Calculated properties

- CuNaS [P4/nmm]: DFT (PBEsol) atomic volume 16.4 Å^3/atom